At the SevenNet-0+D3(BJ) (machine-learned potential) level, InGa3Se2S2 in Pm shows a formation energy of -0.62 eV per atom.

According to r2SCAN+D3(BJ), Hf4Zr3TiS16 (hafnium zirconium titanium sulfide) in P-3m1, no. 164 has a formation energy of -1.84 eV per atom.

At the SevenNet-0 (machine-learned potential) level, GaIn4Sb2As3 in Cm, no. 8 shows a formation energy of -0.19 eV per atom.

At the PET-MAD-S 1.6 (machine-learned potential) level, ScAl2P3 in P-6m2 shows a formation energy of -0.77 eV per atom.

At the PET-OMat-S+D3(BJ) (machine-learned potential) level, K2AlInTe4 in I-42m shows a formation energy of -0.74 eV per atom.

At the PET-OMAD-S+D3(BJ) (machine-learned potential) level, YLa3Ge2I4 in Pm, no. 6 shows a formation energy of -1.38 eV per atom.

According to PBE+D3(BJ), a two-dimensional structure of ScSbSe2Te in R3m, no. 160 (1-layer-thick film) has a formation energy of -0.82 eV per atom.

According to DFT-PBE, ZrTi3N4 in C2/m has a formation energy of -1.78 eV per atom.